Calculated properties

| Crystal | Symmetry | System | Theory | Remark | Result |
|---|---|---|---|---|---|
| hexagonal lanthanum(III) oxide | P-3m1 | manganese dopant on a lanthanum site (Mn(La)), charge -1, spin 5/2, about C3v symmetry, nucleus: Mn with 4 O at 2.08 to 2.15 Å, part of the defect and with the most spin | PBEsol on HSE06 geometries | - | Voronoi atomic spin population ρ 4.481 electrons |
| gas-phase ligand-exchange reaction TaH2Br3 + AlH3 → TaH3Br2 + AlH2Br | - | - | transition-state theory with Eckart tunneling on ωB97M-V//ωB97X-D3(BJ) | not checked against measurements; in ωB97M-V at 300 °C it's limited by collisions, so only an upper bound; overstated, as the saddle lies below the reactants; the pair may be trapped as a complex | log10 k_HPL at 100 °C (k in cm³/molecule/s) -9.4; log10 k_HPL at 200 °C (k in cm³/molecule/s) -9.3; log10 k_HPL at 300 °C (k in cm³/molecule/s) -9.3; log10 k_HPL at 400 °C (k in cm³/molecule/s) -9.3 |
| ordered Hf0.5Zr0.5O2 | P21 | cobalt at an interstitial site (Co(i)), alloy with ordered site occupancies | DD-RSH-CAM | a lower state may be missing; less sure for a partly filled d or f shell; a charge may not be stable; this method missed its lab check | (+/0) donor level above the valence band 5.45 eV; (+/0) donor level below the conduction band 1.27 eV; (0/-) acceptor level above the valence band 5.60 eV; (0/-) acceptor level below the conduction band 1.12 eV; (2-/3-) triple acceptor level above the valence band 6.72 eV; (2-/3-) triple acceptor level below the conduction band 0.00 eV |
| a-Zn2SiO4 | - | reaction Zn-O + H2 → Zn-H + H-O of one molecule with one Zn-O bond, for a single typical 1.87 Å bond, target Zn 4-fold coordinated by O, leaving O attached to 1 Si and 2 Zn at 111° and 127° to the bond | PBE0-D3(BJ) on r2SCAN+rVV10 geometries | not checked against measurements; a learned potential made the glass; the search is unsure in glasses with a metal | energy of the unreacted molecule adjacent to the bond vs. the isolated molecule and guest-free glass -0.11 eV |
| amorphous InGaZnO4 of low density (5.53 g/cm³) | - | In atom (bonded to 6 O; 3.60 Å from the defect) at an O vacancy holding two H (charge 0; as two H on metals; the missing O was bonded to 3 In and 1 Ga; nearest metals Ga at 1.9 Å, In at 2.3 Å, In at 2.4 Å, In at 2.8 Å and Zn at 3.3 Å) | LAK on r2SCAN geometries | such values missed their lab check, which had only other elements; a learned potential made the glass; includes a lasting rearrangement of the glass; the sign means little, as η is near 1 | C_Q (e²qQ/h) of ¹¹⁵In -213 MHz |
| tungsten semicarbide (W2C) | P-31m | Fe(i) diffusion | RPBE on r2SCAN geometries | not checked against measurements | migration barrier within the (001) plane 1.63 eV; activation energy for migration in three dimensions 1.63 eV; dissolution energy of Fe at the rate-limiting saddle point (reference: bulk iron) 4.80 eV |
| Pca2₁ Hf0.5Zr0.5O2 with 3.12% Sr on cation sites, compensated by vacancies on 1.56% of O sites | - | uniform cation-plane-crossing switching path through Pbcm (oxygen crosses), (111) film, ε_biax = -2%, one quasirandom Zr16Hf15SrO63 cell | DFT (PBEsol) | not checked against measurements | ferroelectric switching energy barrier 131.7 meV per formula unit; energy of the switched state referenced to the as-built state, dopants staying on the same sites -0.3 meV per formula unit; spontaneous polarisation along c, taken as half the switched charge 63.4 μC/cm2 |
| zinc-blende GaP | F-43m | As on Ga's site, charge -1, spin 1/2, about C3v symmetry | hybrid DFT (HSE06) | - | total spin population on the As atoms 0.31 electrons; total spin population on the Ga atoms 0.13 electrons; total spin population on the P atoms 0.56 electrons |
| a-SiO2 (4.1 OH/nm²) | - | band of the umbrella of CH3 bonded to C (one mode per cell) at the reacting site after the step O-H* + O-Si(nPr)Cl2* → (O)2Si(nPr)Cl* + HCl (earlier: Si(nPr)Cl3 binds at O-H and loses Cl as HCl), 1.5 nm² supercell | DFT (PBEsol) | not checked against measurements; one small patch, and a learned potential made the glass; the product may have lower forms | infrared band strength per cell for out-of-plane polarisation 2.8 km/mol |
| gallium(III) arsenide (GaAs) | - | nitrogen dopant on an arsenic site next to a selenium dopant on an arsenic site (N(As)–Se(As)), charge +1, atom: Ga with 1 N at 2.03 Å, 2 As at 2.48 Å and 1 Se at 2.65 Å, 2.0 Å from the defect | PBEsol ΔSCF on r2SCAN geometries | such values missed their lab check, which had only other elements; one k-point can split like atoms by about 0.3 eV | Ga 2p BE shift vs. pristine crystal 0.76 eV |
| Ga-Zn-O in the amorphous phase (Ga:Zn at. ratio 1:5) | - | O vacancy holding one H (charge 0; as H on metal; the missing O was bonded to 4 Zn; nearest metals Zn at 1.8 Å, Zn at 1.9 Å, Zn at 2.1 Å, Zn at 2.4 Å and Zn at 3.6 Å) | HSE06 on r2SCAN geometries | not checked against measurements; a learned potential made the glass; this form is never the stable one in HSE06 | standard deviation of the complete electron paramagnetic resonance line shape from hyperfine coupling to indium, gallium and hydrogen nuclei 1.5 mT; overall ESR hyperfine broadening from In, Ga and H nuclei (standard deviation σ, single dominant nucleus excluded) 1.0 mT; unpaired-spin participation ratio relative to the cell size (about 150 atoms) 0.050 |
| gas-phase dissociative ionization e⁻ + TeCl(OSiMe3) → TeCl⁺ + OSiMe3 + 2 e⁻ | - | - | ωB97M-V//ωB97X-D3(BJ) | not checked against measurements | thermodynamic threshold (T = 0 K) 11.68 eV |
| O vacancy with added F near the amorphous ZrO2/amorphous Al2O3 interface | - | 0.9 Å deep in a-Al2O3, measured from interface 1 | hybrid DFT (HSE06) | one site in one model; this method missed its lab check | isotropic part of the 91Zr hyperfine tensor at the atom with the largest spin, charge state 0 46.7 MHz |
| an extra F atom in amorphous Ru80P20 | - | in one cell, at the most stable site, with nearby atoms Ru 2.13, Ru 2.17, Ru 2.20, Ru 2.48, Ru 2.71 Å away, without zero-point energy | RPBE on rescaled r2SCAN geometries | not checked against measurements; a learned potential made the glass | ΔE_sol per atom from F2(g) at the lowest-energy site 0.05 eV |
| gaseous Rh(allyl) | - | name: (allyl)rhodium | binary-encounter-Bethe (BEB) theory on G0W0 levels//ωB97X-D3(BJ) | not checked against measurements | Maxwellian EII rate coefficient at kT_e = 2 eV 1.9e-15 m³/s; Maxwellian EII rate coefficient at kT_e = 3 eV 9.2e-15 m³/s; Maxwellian EII rate coefficient at kT_e = 5 eV 4e-14 m³/s; Maxwellian EII rate coefficient at kT_e = 10 eV 1.6e-13 m³/s |
| a Si vacancy with added H near the interface of Si3N4 on Si(001) | - | 3.8 Å into the Si from interface 1 | hybrid DFT (HSE06) | one site in one model | net spin moment, q = -2 1 μB; minimum bond length at the H atom (H–Si bond), charge state -2 1.481 Å; IAO-based partial atomic charge on H at total charge -2 -0.07 e; largest atomic Hirshfeld spin population, on Si, charge state -2 0.25 μB |
| SiH3-SiH3 as a silicon cluster model, Si-Si bond oxidized by H2O2(aq) | - | extra explicit H2O: 4, etchant: 1 mol/L, reaction type: multistep oxidation | B3LYP-D4/C-PCM | this method missed its lab check | Gibbs free energy at 25 °C of the upper point relative to the lower point (points taken from the ωB97M-V barrier) 119.8 kJ/mol |
| the reaction SiI2CH3* → CH3* + SiI2* on Si/Ti-terminated Ti5Si3(0001) | - | - | harmonic transition-state theory on r2SCAN+rVV10//rev-vdW-DF2 | the same calculation in rev-vdW-DF2 missed its lab check on barriers; run without spin, with rev-vdW-DF2's change with spin added; the program warned about an electronic state | log10 of the forward rate constant in s⁻¹ at 200 °C -4.7; log10 of the forward rate constant in s⁻¹ at 300 °C -1.5; log10 of the forward rate constant in s⁻¹ at 400 °C 0.7; log10 of the reverse rate coefficient in s⁻¹ per surface site at 300 °C, for unit coverages of the reacting species -6.3 |
| Hf segregant at the Ta-terminated Cu(111)/WC-type TaN(0001) coincidence interface | - | most stable solute position, Γ = 1/0.66 atoms/nm², 4:3 interface supercell, twisted by 30°, TaN lattice strained -0.6% and -0.6% | DFT (r2SCAN) | an idealized interface, with no sites tried inside the TaN | distance from the Hf solute to the nearest Cu atom 2.51 Å; distance from the Hf solute to the nearest Ta atom 2.69 Å; net Bader charge of the Hf solute 1.37 e; Hirshfeld magnetic moment on the Hf solute atom 0.00 μB; V_Vor(Hf solute) 14.1 Å^3 |
| amorphous In-Ga-Zn-O (In:Ga:Zn = 1:4:1) | - | O atom (bonded to 2 In and 1 Ga; 2.92 Å from the defect) at an O vacancy holding one H (charge +1; as H on metal; the missing O was bonded to 1 In and 2 Ga; nearest metals Ga at 2.0 Å, In at 2.1 Å, Ga at 2.2 Å, Ga at 3.1 Å and In at 3.6 Å) | DFT (r2SCAN) | such values missed their lab check; a learned potential made the glass | C_Q (e²qQ/h) of ¹⁷O 4.63 MHz; electric field gradient asymmetry parameter 0.24 |
| hydroxylated m-ZrO2(-111) at a bridging OH coverage of 4.5 nm⁻² | - | surface O atom (bonded to 3 Zr, and to Mg of the adsorbate; 0.8 Å below the adsorbate-free surface's top heavy atom) beside intact adsorbed MgCp2, adsorbate coverage of 0.75 per nm² | HSE06 ΔSCF on r2SCAN+rVV10 geometries | its lab check passed, but had no case like this; partly dissociated, with a bond stretched by over 18%; a bond of the surface opens | O 1s core ionization energy (relative to the vacuum level of the surface with no adsorbate, calibrated using one experimental peak) 534.41 eV; binding energy offset of the oxygen 1s photoemission peak from the substrate's own peak -0.23 eV |
| In-Zn-O in the amorphous phase (In:Zn at. ratio 1:5) | - | Zn atom (bonded to 5 O at 2.00 to 2.10 Å), quenched sample no. 5, free of defects | LAK on r2SCAN geometries | such values missed their lab check; a learned potential made the glass | nuclear quadrupole coupling constant C_Q of ⁶⁷Zn 7.2 MHz |
| wurtzite GaN co-doped with Zn (12.5% of cation sites) and Ge (12.5% of cation sites) | - | fully relaxed, single Ga36Zn6Ge6N48 SQS, single domain | DFT (r2SCAN) | not checked against measurements | elastic tensor component C11 344 GPa; elastic tensor component C12 128 GPa; elastic tensor component C13 93 GPa; elastic tensor component C33 377 GPa; elastic tensor component C44 92 GPa |
| pristine (110) facet of Ta | - | ordered monolayer of the thiol C18H38S (R-SH → RS* + ½ H2, R = octadecyl) | optB88-vdW on rev-vdW-DF2 geometries | this kind of calculation missed its lab check | grafting density σ with minimum energy per molecule (σ = 3.72, 4.35 or 5.21) 3.72 molecules/nm² |
| ordered GeSe0.75S0.25 | P-1 | yttrium dopant on a germanium site (Y(Ge)), ordered alloy, Wyckoff site 2i with 1 S and 2 Se neighbors at an average distance of 2.53 Å, chemical potentials of the pure elements | hybrid DFT (HSE06) | a hybrid suits this metal reservoir poorly; not checked against measurements | formation energy with the Fermi level at midgap -3.80 eV; lowest-formation-energy charge state at midgap 1 e; formation energy (charge +1, Fermi level at VBM) -4.53 eV |
| In-Zn-O in the amorphous phase (In:Zn at. ratio 5:1) | - | In atom (bonded to 5 O; 2.68 Å from the defect) at interstitial H (charge +1; as a hydroxyl; nearest metals In at 2.6 Å, In at 2.7 Å, In at 2.7 Å, In at 2.8 Å and In at 2.8 Å) | LAK on r2SCAN geometries | such values missed their lab check, which had only other elements; a learned potential made the glass | C_Q (e²qQ/h) of ¹¹⁵In 166 MHz |
| gas-phase protolysis Pt(CH3)CpF2 + HF → PtCpF3 + CH4 | - | - | CCSD(T)//ωB97X-D3(BJ) | the same calculation in ωB97M-V missed its lab check on transition metals' reaction enthalpies | 298 K reaction enthalpy 73.0 kJ/mol |
| gallium interstitial in amorphous Zr41Si11N48 | - | largest interstitial voids as initial sites, relaxed, arithmetic mean over sites | RPBE on r2SCAN geometries | the same calculation in r2SCAN missed its lab check; a learned potential made the glass; the glass settled further at some sites; some hops end in hardly any well; single hops understate the barrier to diffusion | smallest single-jump activation barrier 1.10 eV; solution energy at the saddle point of the lowest-barrier hop, relative to bulk Ga 1.85 eV |
| polar orthorhombic (Pca21) HfO2 with Al on 6.25% of the cation sites and Ta on 6.25% of the cation sites | - | (001) film at -2% biaxial strain, one quasi-random Hf28Al2Ta2O64 cell, uniform polarization reversal through the tetragonal structure | DFT (LDA) | not checked against measurements | ferroelectric switching energy barrier 84.6 meV per formula unit; energy of the switched state referenced to the as-built state, dopants staying on the same sites 1.7 meV per formula unit; spontaneous polarisation along c, taken as half the switched charge 59.2 μC/cm2 |
| ZnTe | F-43m | As on Te's site, charge -1, no free-carrier scattering, 1e20 defects/cm³ | r2SCAN + T-matrix and Boltzmann transport | this method missed its lab check on dopants that give free carriers; the defect's scattering is probably a little low | lattice thermal conductivity κ_L at 300 K including only the force-constant perturbation of the defect 17.1 W m⁻¹ K⁻¹ |
| bilayer of PtSSe (S-Pt-Se from the bottom) in AbC AbC stacking | - | anion positions in capital letters, lowest atomic plane first | HSE06 on r2SCAN+rVV10 geometries | not checked against measurements | vacuum-aligned VBM (upper-side vacuum as zero, at 0.23 of the Γ-to-K path) -5.235 eV; layer 1 contribution to the VBM (layers counted from the bottom) 56 %; layer 2 contribution to the VBM (layers counted from the bottom) 44 %; E_C − E_vac (vacuum above, CBM at k = Γ + 0.50(M − Γ)) -3.941 eV; contribution of layer 1 from the bottom to the conduction band minimum 22 %; contribution of layer 2 from the bottom to the conduction band minimum 78 % |
| osmium (Os) | P63/mmc | gallium diffusion via vacancies, occupying the Os lattice site, associated with a missing Os atom | DFT (r2SCAN) | this method missed its lab check on differences between solutes | E_a for diffusion, equilibrium c_v 5.79 eV; diffusion activation energy at constant vacancy concentration 2.52 eV |